Calculated properties

Q: What does rev-vdW-DF2 with spin-orbit coupling give for an R-stacked bilayer of trigonal prismatic MoS2 with the top-layer anions directly above the bottom-layer metal atoms (under a normal load of 8 GPa, stacking sequence read from the bottom, uppercase = anion) (remark: not checked against measurements)?
A: The E_VBM(Γ) − E_vac (top side) is -5.285 eV, the fraction of the VBM probability density in layer 1 from the bottom is 45 %, the fraction of the VBM probability density in layer 2 from the bottom is 55 %, the K-point conduction-band minimum (CBM) measured from the upper-surface vacuum level is -4.637 eV, the share of the CBM partial charge density in layer 1 from the bottom is 100 % and the share of the CBM partial charge density in layer 2 from the bottom is 0.00 %.

Task: estimate the optB86b-vdW result for a 4-layer stack of InSe in AbbA CaaC AbbA BaaB stacking (atomic planes listed from the bottom, A/B/C for anions and a/b/c for cations) (remark: not checked against measurements).
Answer: valence band maximum with respect to the top-surface vacuum level -5.612 eV and conduction-band minimum (CBM) measured from the upper-surface vacuum level -4.931 eV

Q: What does optB86b-vdW give for a bilayer of WSSe (Se-W-S from the bottom) on MoSSe (Se-Mo-S from the bottom) in AbA BaB stacking (stacking notation starts at the bottom, capitals mark anions, common in-plane lattice imposed on the layers) (remark: not checked against measurements)?
A: The valence band maximum with respect to the top-surface vacuum level is -5.925 eV and the conduction-band minimum (CBM) measured from the upper-surface vacuum level is -5.148 eV.

Task: estimate the HSE06 on r2SCAN+rVV10 geometries result for 2L α-In2Se3 (AcBbA/BcCaB, tetrahedral sides inward) (with -4% biaxial strain applied, stacking notation starts at the bottom, capitals mark anions) (remark: not checked against measurements; a layer's own planes slip at some shifts, so it may keep its form only by symmetry).
Answer: E_VBM − E_vac(top) at 0.12 of the way from Γ to M -6.631 eV, fraction of the VBM probability density in layer 1 from the bottom 0.00 %, fraction of the VBM probability density in layer 2 from the bottom 100 %, energy of the conduction band bottom at the zone centre with the top-side vacuum level set to zero -5.351 eV, share of the CBM partial charge density in layer 1 from the bottom 50 % and share of the CBM partial charge density in layer 2 from the bottom 50 %

Q: What does optB86b-vdW give for a 5-layer stack of WSe2 in AbA BcB CbC BaB AbA stacking (atomic planes listed from the bottom, A/B/C for anions and a/b/c for cations) (remark: not checked against measurements)?
A: The valence band maximum with respect to the top-surface vacuum level is -5.083 eV and the conduction-band minimum (CBM) measured from the upper-surface vacuum level is -4.023 eV.

Q: What does rev-vdW-DF2 give for a van der Waals stack of two oppositely oriented SnSe2 monolayers in the AbC AcB arrangement (under a normal load of 2 GPa, stacking sequence read from the bottom, uppercase = anion) (remark: not checked against measurements)?
A: The valence band maximum with respect to the top-surface vacuum level is -6.041 eV and the conduction-band minimum (CBM) measured from the upper-surface vacuum level is -5.510 eV.

Task: estimate the HSE06 on r2SCAN+rVV10 geometries result for 4L WS2 (AbA BaB AbA BaB) (atomic planes listed from the bottom, A/B/C for anions and a/b/c for cations) (remark: not checked against measurements).
Answer: E_VBM(Γ) − E_vac (top side) -5.565 eV, fraction of the VBM probability density in layer 1 from the bottom 10 %, fraction of the VBM probability density in layer 2 from the bottom 40 %, fraction of the VBM probability density in layer 3 from the bottom 40 %, fraction of the VBM probability density in layer 4 from the bottom 10 % and conduction-band minimum (CBM) located 0.53 of the way from Γ to K, measured from the upper-surface vacuum level -3.828 eV

Q: What does optB86b-vdW give for a stack of MoSe2, MoSe2 and WSe2 (bottom to top) in AbA BaB CbC stacking (sites lettered from the bottom, anions in capitals, strained to a common lattice) (remark: not checked against measurements)?
A: The valence band maximum with respect to the top-surface vacuum level is -5.140 eV and the conduction-band minimum (CBM) measured from the upper-surface vacuum level is -4.081 eV.

Q: What does DFT (LDA) give for a 3-layer stack of GaS in AbbA BccB CbbC stacking (atomic planes listed from the bottom, A/B/C for anions and a/b/c for cations) (remark: not checked against measurements)?
A: The valence band maximum with respect to the top-surface vacuum level is -5.911 eV and the conduction-band minimum (CBM) measured from the upper-surface vacuum level is -4.184 eV.

Task: estimate the rev-vdW-DF2 result for a 5-layer stack of BN in Ab Ca Ac Ba Ab stacking (sites lettered from the bottom, anions in capitals) (remark: not checked against measurements).
Answer: valence band maximum with respect to the top-surface vacuum level -6.040 eV and conduction-band minimum (CBM) measured from the upper-surface vacuum level -1.931 eV

Task: estimate the HSE06 on r2SCAN+rVV10 geometries result for an R-stacked bilayer of trigonal prismatic MoSe2 with the top-layer anions directly above the bottom-layer metal atoms (atomic planes listed from the bottom, A/B/C for anions and a/b/c for cations) (remark: not checked against measurements).
Answer: E_VBM(Γ) − E_vac (top side) -5.603 eV, fraction of the VBM probability density in layer 1 from the bottom 47 %, fraction of the VBM probability density in layer 2 from the bottom 53 %, K-point conduction-band minimum (CBM) measured from the upper-surface vacuum level -3.850 eV, share of the CBM partial charge density in layer 1 from the bottom 100 % and share of the CBM partial charge density in layer 2 from the bottom 0.00 %

Q: What does DFT (LDA) give for monolayer PtSe2 on monolayer HfS2 (parallel, AbC BcA stacking) (stacking notation starts at the bottom, capitals mark anions, common in-plane lattice imposed on the layers) (remark: not checked against measurements)?
A: The valence band maximum with respect to the top-surface vacuum level is -5.773 eV and the conduction-band minimum (CBM) measured from the upper-surface vacuum level is -5.301 eV.

Task: estimate the optB86b-vdW result for a bilayer of α-In2Se3-type In2S3 (fourfold side down) in AbBcA BaAcB stacking (atomic planes listed from the bottom, A/B/C for anions and a/b/c for cations) (remark: not checked against measurements; rough, as the gap is nearly or fully closed; a layer's own planes slip at some shifts, so it may keep its form only by symmetry).
Answer: valence band maximum with respect to the top-surface vacuum level -7.159 eV and conduction-band minimum (CBM) measured from the upper-surface vacuum level -7.149 eV

Task: estimate the r2SCAN+rVV10 result for monolayer H-MoTe2 on a polar monolayer of α-In2Se3-type Ga2S3 (1×1 on 1×1 cells, the polar layer strained to fit, the polar layer's dipole away from H-MoTe2, which lies on its sixfold side) (remark: not checked against measurements).
Answer: K-point valence band edge referenced to the upper vacuum level -5.088 eV, fraction of the VBM probability density in layer 1 from the bottom 1 %, fraction of the VBM probability density in layer 2 from the bottom 99 %, CBM at M vs. vacuum (top surface) -4.768 eV, share of the CBM partial charge density in layer 1 from the bottom 95 % and share of the CBM partial charge density in layer 2 from the bottom 5 %

Task: estimate the rev-vdW-DF2 result for a 4-layer stack of H-MoTe2 in AbA BcB AbA BcB stacking (atomic planes listed from the bottom, A/B/C for anions and a/b/c for cations) (remark: not checked against measurements).
Answer: valence band maximum with respect to the top-surface vacuum level -5.027 eV and conduction-band minimum (CBM) measured from the upper-surface vacuum level -4.176 eV

Q: What does optB86b-vdW give for a PtSe2 monolayer on a polar CuInP2Se6 monolayer (√3×√3 on 1×1, 30° twist, polar layer lattice-matched by strain, its polarization P directed away from PtSe2, contact at its Cu-free surface) (remark: not checked against measurements)?
A: The valence band maximum with respect to the top-surface vacuum level is -5.740 eV and the conduction-band minimum (CBM) measured from the upper-surface vacuum level is -5.001 eV.